Computed values

According to rev-vdW-DF2, MoPBr (P-6m2) has a calculated band gap Eg of 0.0 eV.